Simulation summary

| compound | symmetry | system | functional | remark | result |
|---|---|---|---|---|---|
| Ni2In3(0001) surface | P-3m1 | 5.3 Å thin film | LDA | - | DOS near E_F (about ±0.2 eV) 0.628 states/eV per atom |
| NiFe | - | (110) surface slab, ~10 Å thick | WC | - | DOS near E_F (about ±0.2 eV) 0.814 states/eV per atom; maximum local spin moment 2.984 μ_B |
| GeCSi6(010) surface | Cm | 5.6 Å thin film | PBE | - | DOS near E_F (about ±0.2 eV) 0.253 states/eV per atom |
| Fe3Co2Pt | P4/mmm | (110) surface, 3.9 Å film | LDA | - | DOS near E_F (about ±0.2 eV) 0.963 states/eV per atom; DOS spin polarization near E_F -62.53 %; maximum local spin moment 3.054 μ_B |
| AgAl3(010) surface | R-3m | 8.7 Å thin film | PBEsol | - | DOS near E_F (about ±0.2 eV) 0.360 states/eV per atom |
| VCo3(100) surface | I4/mmm | 6.9 Å thin film | LDA | doubtful | DOS near E_F (about ±0.2 eV) 1.435 states/eV per atom; DOS spin polarization near E_F -26.03 %; maximum local spin moment 1.325 μ_B |
| Co | Fm-3m | (001) surface, 3.5 Å film | LDA | - | DOS near E_F (about ±0.2 eV) 1.474 states/eV per atom; DOS spin polarization near E_F -71.85 %; maximum local spin moment 1.727 μ_B |
| Mo3Al | Immm | - | LDA | - | DOS near E_F (about ±0.2 eV) 0.742 states/eV per atom; ⟨v_F⟩ 3.840 10⁵ m/s |
| Pb3Sn(0001) surface | P6_3/mmc | 11.3 Å thin film | PBEsol | - | DOS near E_F (about ±0.2 eV) 0.548 states/eV per atom |
| CaMn2Pb2(100) surface | I4/mmm | 9.0 Å thin film | PBE | not the ground state | DOS near E_F (about ±0.2 eV) 0.878 states/eV per atom; DOS spin polarization near E_F -10.43 %; maximum local spin moment 3.863 μ_B |
| B2 RuTi | Pm-3m | (110) surface, 13.1 Å film | PBEsol | - | DOS near E_F (about ±0.2 eV) 0.640 states/eV per atom |
| TiZr2N3(10-10) surface | P-3m1 | 11.0 Å thin film | PBE | - | DOS near E_F (about ±0.2 eV) 0.388 states/eV per atom |